DFT results

MnPt₅ (Cmmm), +2% isotropic strain within the (010) plane
functional: DFT-LDA
net spin moment: 0.73 Bohr magnetons per atom

CaLaAg2As2 (P-3m1)
functional: r2SCAN meta-GGA
ρλ product along [001]: 63.64 10⁻¹⁶ Ω m²

CsZnI₃ (Cmc2₁)
functional: PET-MAD-S 1.6 (machine-learned potential)
enthalpy of formation: -1.32 eV atom⁻¹

GaAlB₃N₅ (R3m)
functional: MS0
conduction-band effective mass: 0.46 m0

KBTiO4 (I-4)
functional: HSE06+BSE
EB of the lowest-lying direct exciton: 1.772 eV
lowest bright exciton energy: 4.309 eV
real part of the complex refractive index at 589 nm with excitonic effects: 1.836

Fr₂Li₃I₂Br₃ (C2/m)
functional: PET-MAD-S 1.6+D3(BJ) (machine-learned potential)
remark: doubtful: the cell and its end members may not have kept one structure
Fr₂Li₃I₅–Fr₂Li₃Br₅ mixing energy (C2/m endmembers as reference): 3.063 meV/atom

Mg2CdO3 (P4/nmm)
functional: M06-SX
calculated bandgap energy: 2.58 eV

Tl₂SbBi (I4̄2d)
functional: r2SCAN meta-GGA
electronic density of states near the Fermi level (within about 0.2 eV): 0.150 states/eV per atom